Ta2CrFe3 (R-3m), neutral Ta-on-Cr antisite, 24-atom cell
functional: r²SCAN
density of states within about 0.4 eV of the Fermi energy: 0.873 states/eV per atom
spin polarization P close to the Fermi level: 28.78 %
net spin magnetisation per cell: 26.54 μB
maximum site-projected spin moment: 2.300 μB